DFT results

cubic Laves phase LaRu$_{2}$ by optPBE-vdW → density of states within about 0.2 eV of the Fermi level 1.488 states/eV per atom
LuNiGa (P-6m2) by r²SCAN → density 9.691 g/cm³, mean distance to the nearest neighbour 2.598 Å, lattice constant a 4.185 Å, lattice constant c 3.428 Å, mean distance from the Lu site to its 12 nearest neighbours 2.962 Å
TaWRu$_{4}$ (Cmmm) by vdW-DF2 → density of states within about 0.2 eV of the Fermi level 1.091 states/eV per atom
Al$_{2}$NP (Pmc2$_{1}$) by r²SCAN → lattice constant a 3.467 Å, lattice constant b 6.040 Å, lattice constant c 5.618 Å, density 2.793 g/cm³, mean distance to the nearest neighbour 2.025 Å, shortest distance from Al to its first shell of neighbours 1.910 Å
YSO (Cmce) by GGA-PBEsol → bulk modulus 111 GPa
Ta2Mn2Ir3Rh (Fmmm) by r²SCAN → lattice constant a 7.214 Å, lattice constant b 8.121 Å, lattice constant c 8.126 Å, density 16.06 g/cm³, mean distance to the nearest neighbour 2.716 Å
Mo$_{3}$S$_{3}$Se$_{2}$Te (Cm) by GFN1-xTB (tight binding) (remark: doubtful: it relaxed to a cell whose proportions differ from the given one's by over 8%) → mean electron effective mass 1.22 m_e
SrCdAsI (R-3m), with the lattice vectors of SrZnAsI by PET-OMat-S+D3(BJ) (machine-learned potential) (remark: without LO-TO splitting) → highest zone-center phonon frequency 196 cm-1